First-principles data

monoclinic ZrO2 in P21/c, #14, Y(Zr), charge 0, spin 1/2, about C1 symmetry, nucleus: O with 3 Zr at 2.05 to 2.17 Å, 2.77 Å from the atom with the most spin | DD-PBE0 on HSE06 geometries (remark: a lower, rearranged state exists) | isotropic ¹⁷O hyperfine coupling a: -9.53 MHz | axial ¹⁷O hyperfine coupling b (A∥ = a + 2b): -10.8 MHz | quadrupole coupling eQVzz/h of ¹⁷O: -1.42 MHz | net spin on the atom (in its Voronoi cell): 0.063 electrons
α-Al2O3 in R-3c, #167, (Ca(Al) + C(Al)) complex, charge +1, spin 1/2, about C1 symmetry, nucleus: O with 2 Al at 1.80 to 1.83 Å and 1 Ca at 2.08 Å, with the most spin | HSE06 (remark: a lower, rearranged state exists) | isotropic ¹⁷O hyperfine coupling a: -78.1 MHz | axial ¹⁷O hyperfine coupling b (A∥ = a + 2b): -106 MHz | quadrupole coupling eQVzz/h of ¹⁷O: -12.1 MHz | field-gradient asymmetry η: 0.26 | net spin on the atom (in its Voronoi cell): 0.665 electrons | net s spin on the atom (in its PAW sphere): 0.014 electrons
polar orthorhombic HfO2 in Pca21, #29, (v(O) + Si(Hf)) complex, charge +1, spin 1/2, on the O site with 4 Hf at a mean 2.18 Å, about C1 symmetry, nucleus: O with 4 Hf at 2.12 to 2.32 Å, 4.11 Å from the atom with the most spin | DD-PBE0 on HSE06 geometries (remark: the electron may be partly the host's own) | isotropic ¹⁷O hyperfine coupling a: -6.78 MHz | axial ¹⁷O hyperfine coupling b (A∥ = a + 2b): -2.85 MHz | net spin on the atom (in its Voronoi cell): 0.047 electrons
ordered Hf0.5Zr0.5O2 in Pc, #7, Pt(Hf), polar orthorhombic phase, Hf and Zr in alternate (001) planes, charge +1, spin 1/2, about C1 symmetry, nucleus: O with 1 Pt at 1.97 Å and 2 Zr at 2.06 to 2.22 Å, 2.91 Å from the atom with the most spin | DD-PBE0 on HSE06 geometries | isotropic ¹⁷O hyperfine coupling a: -6.43 MHz | axial ¹⁷O hyperfine coupling b (A∥ = a + 2b): -6.26 MHz | quadrupole coupling eQVzz/h of ¹⁷O: -8.12 MHz | net spin on the atom (in its Voronoi cell): 0.032 electrons